Simulation summary

formula, system, theory, remark, initial-state oxygen 1s core-electron binding energy minus its mean value in the film without defects [eV], "O 1s binding energy shift without final-state effects, relative to the same atom in the absence of the defect [eV]"
"amorphous multicomponent oxide with In, Ga and Zn cations in a mole ratio of 2:3:1", "O atom (bonded to 1 In, 2 Ga and 1 Zn; 2.75 Å from the defect) at an O vacancy holding one H (charge -1; as H on metal; the missing O was bonded to 2 In, 1 Ga and 1 Zn; nearest metals In at 2.1 Å, Zn at 2.1 Å, Ga at 2.3 Å, In at 2.9 Å and Ga at 3.4 Å)", r2SCAN meta-GGA, "not checked against measurements; a learned potential made the glass; it may ionize in a larger cell; metals trap two of the electrons, and in HSE06 such forms are almost never as stable as charge +1; without the cell's charged background, about 0.2 eV higher per unit of positive charge; with the core hole its sign may differ", -0.22, -0.23